First-principles data

With r2SCAN meta-GGA, we obtain for ordered Sn-for-Ge substitution (1 per 2 Ge sites) in Ge [Fd-3m, cubic] (neutral GeSn supercell, space group F-43m) an average lattice constant a (per host unit cell) of 6.133 Å and a (V_alloy − V_host) per Sn atom of 11.8 Å^3.
Calculations on ordered Sn-for-Al substitution (1 per 8 Al sites) in AlN [P63mc, hexagonal] (B4 parent lattice, cell formula Al7SnN8, cell symmetry P3m1, total charge 0) with r2SCAN meta-GGA yield an average lattice constant a (per host unit cell) of 3.163 Å, an average lattice parameter c referred to the host unit cell of 5.141 Å and a (V_alloy − V_host) per Sn atom of 12.0 Å^3.
With r2SCAN meta-GGA, we obtain for ordered Mg-for-Si substitution (1 per 16 Si sites) in Si [Fd-3m, cubic] (neutral Si15Mg supercell, space group F-43m) an average lattice constant a (per host unit cell) of 5.502 Å and a (V_alloy − V_host) per Mg atom of 11.1 Å^3.